First-principles data

r²SCAN+rVV10 on r²SCAN geometries gives one impact of a neutral 6.8 eV Xe atom on bare Pt(111) slab (θi = 30° from the normal, impact parameters b1 = 0.85 Å and b2 = 1.93 Å (both top-layer Pt), Ts = 0 K, at F_max on the projectile) (remark: not checked against measurements; one trajectory, not a mean) a potential energy referenced to the undisturbed surface and a distant projectile of 3.53 eV.
ωB97M-V/SMD//B3LYP-D4 predicts that the reaction in water in which peracetic acid oxidizes the Si–Si bond of Si(SiH3)(OH)2–SiH3 (a molecular model of silicon) (with 3 extra water molecules treated explicitly, 1 mol L⁻¹ etchant, oxidation via a multistep mechanism) (remark: this method missed its lab check) has a Gibbs free energy barrier at 25 °C (largest rise from the reactants or any preceding minimum) of 76.2 kJ/mol, a log10 of the per-bond transition state theory rate in s⁻¹ at 25 °C in 1 M etchant of -0.6 and a log10 of the bimolecular Eyring rate constant per bond (L mol⁻¹ s⁻¹, 25 °C, dilute limit) of -0.6.
DD-r²SCAN predicts that Pd on Hf's site in monoclinic HfO2 (space group P21/c) (in its lowest form at each charge) (remark: not checked against measurements) has a (-/2-) charge transition level above the VBM of 2.98 eV, a pressure dependence of the (-1/-2) level above EV, d(ET − EV)/dP of 11 meV/GPa and a pressure coefficient of the (-1/-2) transition level relative to the conduction band, as depth below the CBM of -3 meV/GPa.
r²SCAN+rVV10 predicts that the reaction Si-O + H2O → Si-OH + H-O of one molecule with one Si-O bond in porous organosilicate glass (SiCOH) with a CH3:Si ratio of 2:3 (Si27C18O45H54 model) (mean of representative bonds, n = 3) (remark: barely checked against measurements; the glass is a bond-switching model; probably about 0.2 eV too low, to judge by coupled cluster on molecules) has a transition-state energy relative to the gas-phase molecule and pristine glass of 1.33 eV and an activation energy relative to the molecule's lowest-energy state next to the bond of 1.71 eV.
r²SCAN+rVV10 predicts that an α-PbO2-type TiO2 supercell (8 formula units) containing 1 Zr on the Ti sublattice (C2 crystal, free of mechanical stress) (remark: not checked against measurements; the α-PbO2-type cell's phonons weren't tested) has an average length of the bonds to titanium of 1.942 Å, a Ti effective coordination number of 5.5, an average length of the bonds to zirconium of 2.073 Å and a Zr effective coordination number of 5.7.
DD-PBE0 on HSE06 geometries predicts that the hydrogen–fluorine complex (H_i–F_i) in alpha-quartz SiO2 (space group P3_221) (charge +1, spin 1/2, about C1 symmetry, nucleus: Si with 4 O at 1.60 to 1.63 Å, 3.06 Å from the atom with the most spin) (remark: HSE06, which gave the structure, may spread the hole too far; the isotropic part lacks core polarization) has an isotropic hyperfine interaction with the ²⁹Si nucleus of 1.40 MHz and a ²⁹Si anisotropic HFCC A_aniso (A∥ = A_iso + 2A_aniso) of -0.62 MHz.
RPBE//r²SCAN+rVV10 predicts that the reaction PH3(g) → PH2* + H* (dissociative adsorption; PH2 goes to the Ge atom and H to the Sn atom) at neighbouring atoms of two dimers in one row (bare Ge and bare Sn) on clean germanium (001) surface with a 2×1 reconstruction (slab model with a 2.56 nm² lateral cell) (remark: not checked against measurements) has a pre-reaction adsorption energy, negative when bound of -0.37 eV and an energy of the product relative to the separated reactants of -0.22 eV.
ωB97M-V//ωB97X-D3(BJ) gives the reactant complex of the gas-phase insertion SiCl(CH3)3 + SiH2 → CH3SiH2SiCl(CH3)CH3 (singlet) (remark: not checked against measurements) a ΔH(298 K) relative to separated reactants of -43.6 kJ/mol.
ωB97M-V/SMD//B3LYP-D4 gives the reaction H2O + Si(GeH3)3(OSiH3) → Si(OH)(GeH3)2(OSiH3) + GeH4 in aqueous solution (1 M undissociated species in pure water, implicit solvent only) (remark: checked against only a few measurements) a ΔG_rxn at 25 °C of -85.8 kJ/mol and an electronic energy change of the reaction of -67.5 kJ/mol.
DLPNO-CCSD(T)/CBS//B3LYP-D4 plus ωB97M-V/SMD solvation predicts that the reaction Si(OH)3(OCH3) + H2O → CH3OH + Si(OH)4 in aqueous solution (1 M undissociated species in pure water, implicit solvent only) (remark: checked against only a few measurements) has a ΔG_rxn at 25 °C of -8.4 kJ/mol.
r²SCAN with HSE06 band edges gives a substitutional copper impurity at the indium site in wurtzite InN (space group P6_3mc) (atoms exchanged with reservoirs of the pure elements) (remark: an unsure finite-size correction; not checked against measurements) a defect formation energy E^f for a mid-gap Fermi level of 3.14 eV and a ground-state defect charge for EF − EV = Eg/2 of 1 e.
HSE gives wurtzite Al0.67Sc0.33N with titanium substituted on 12.5% of cation sites and a compensating cation-vacancy concentration of 4.17% of cation sites (stress-free, Al24Sc16Ti6N48 SQS supercell, one configuration) an ε⊥^S (static, E ⊥ c) of 10.46 and a low-frequency dielectric constant for E ∥ c, clamped cell of 20.02.
r²SCAN on r²SCAN+rVV10 geometries gives a surface W atom (bonded to H and 10 W; level with the adsorbate-free surface's top heavy atom; one of 2 alike) beside reacted HCl (split into Cl (on W) and H (on W)) on clean (110) surface of tungsten (adsorbate coverage of 0.88 per nm²) (remark: other products may be lower) a Bader atomic charge q(W) in the electronic ground state of 0.13 e, a final-state Bader charge of W, including the core-hole charge of -0.45 e and a spread of initial-state W 4f7/2 binding-energy shifts over like sites (maximum minus minimum) of 0.11 eV.
transition-state theory on optB88-vdW//r²SCAN+rVV10 gives the reaction [C5H7O2]* + Zr(NMe2)4 → NMe2* + [C5H7O2]Zr(NMe2)3* (Zr(NMe2)4 = tetrakis(dimethylamido)zirconium) at a full inhibitor layer of acetylacetone (enol) (bound by Hacac → C5H7O2* + ½ H2; 2.7 per nm²) on bare Cu(111) (1.48 nm² cell, gas at 10 Pa) (remark: not checked against measurements; from a constrained structure, not a true saddle; with estimated vibrations) an Arrhenius activation energy Ea with the adsorbed state as initial state, T = 250 °C of 0.31 eV, a log10 of the forward rate constant from the adsorbed state (s⁻¹) at 250 °C of 6.2 and a log10(forward TOF / s⁻¹) at 250 °C, without the back reaction of -1.1.
HSE06-D3(BJ)//r²SCAN+rVV10 predicts that the reaction GeH4(g) + Cl* → H* + GeH3Cl(g) (exchange with a surface group; the two bonds swap partners) at a surface Si atom on fully strained Si0.5Ge0.5(001)-(2×1) on the Si lattice, Cl-covered, in-plane strain −2.0% (slab model with a 2.36 nm² lateral cell) (remark: not checked against measurements; one random arrangement of the alloy) has a barrier height referenced to the adsorbed state of 1.48 eV, a transition state energy with respect to the isolated reactants of 1.31 eV, a backward barrier from the adsorbed products of 1.19 eV and an overall barrier height, largest energy difference between any state and a later, higher one, counting desorption of 1.48 eV.
r²SCAN+rVV10 predicts that the reaction GeH3C4H9(g) → GeH2C4H9* + H* (dissociative adsorption) at two bonded surface atoms (bare Ge and bare Ge) on H/Ge(110) surface, H-covered everywhere but the reaction site (slab model with a 1.36 nm² lateral cell) has a zero-point energy correction to the activation energy from the adsorbed state of -0.05 eV, a zero-point energy correction to the transition-state energy relative to the separated reactants of -0.06 eV, a ΔZPE_ads before reaction of -0.01 eV and a change in zero-point energy from the separated reactants to the product of 0.02 eV.